Compound & Space group & Functional & Remark & Energy of mixing from HgTe and HgS in the P3221 structure [meV/atom] \\
\hline
triclinic ordered HgTe0.5S0.5 & P1 & PET-OMAD-S+D3(BJ) (machine-learned potential) & - & 30.47 \\
monoclinic Hg3Te2S & C2 & HSE06 & doubtful: it includes the strain energy of another functional's geometry & 25.46 \\